Calculated properties

HSE06 ΔSCF on r2SCAN+rVV10 geometries predicts that an N atom (in C8H25N4Sn; bonded to H, 2 C and Sn; donating an H bond to O) of reacted Sn(NMe2)4 (turned into C8H25N4Sn (with H from the slab, on Ga and O)) on InGaZnO₄ (amorphous, 6.9 surface OH per nm²) (adsorption density 0.86 nm⁻²) (remark: its lab check passed, but had no case like this; one small patch, and a learned potential made the glass; the surface is metastable, as it has a lower form; other products may be lower) has a N 1s BE (vs. E_vac of the adsorbate-free surface, one-point calibration to experiment) of 404.88 eV.